First-principles data

When Hg3TiS2Cl6 (P-3m1) is calculated with DFT-HSE06, the calculated electronic band gap is 2.95 eV.
When TlSbSe2 (P-1) is calculated with DFT-HSE06, the calculated electronic band gap is 1.34 eV. Experiment gives TlSbSe2 (monoclinic, P21) a band gap of 0.82 eV (single crystal).
We ran HSEsol on Cl6 Cs1 In1 Sn1 (P2_12_12_1, No. 19) and found that its calculated electronic band gap is 4.49 eV.
We ran DFT-r2SCAN on C2 Fe1 N2 Pt1 (R-3m, No. 166) and found that its calculated electronic band gap is 0.00 eV.
When LiCuO (I4/mmm) is calculated with DFT-HSE06, the calculated electronic band gap is 2.42 eV.
When F6 Mo1 Na1 (Fm-3m, No. 225) is calculated with DFT-HSE06, the calculated electronic band gap is 2.18 eV.
We ran DFT-r2SCAN on Ba4CoNbO8 (Cmmm) and found that its calculated electronic band gap is 1.10 eV.
When Ag2 Cd1 S2 (I-42d, No. 122) is calculated with DFT-HSE06, the calculated electronic band gap is 1.98 eV.
When LaMgIrIn3 (Cmcm) is calculated with DFT-r2SCAN, the calculated electronic band gap is 0.00 eV.
When CsTlAg2Te2 (P-3m1) is calculated with DFT-HSE06, the calculated electronic band gap is 1.16 eV.
We ran DD-r2SCANH with spin-orbit coupling on α-CsPbCl3 and found that its calculated electronic band gap is 2.34 eV.
We ran r2SCAN+rVV10 on CsSr2Cl5 (I-4m2) and found that its calculated electronic band gap is 3.96 eV.
When Cd13Sb10 (P-1) is calculated with DFT-HSE06, the calculated electronic band gap is 0.48 eV.
When B1 C3 Ce1 (Cmmm, No. 65) is calculated with DFT-PBE, the calculated electronic band gap is 0.00 eV.
We ran DFT-r2SCAN on Ba2 H6 Ni1 (Cmce, No. 64) and found that its calculated electronic band gap is 1.30 eV.
When Pb2Fe4Cr2O11 (R3) is calculated with r2SCAN+U, the calculated electronic band gap is 1.92 eV.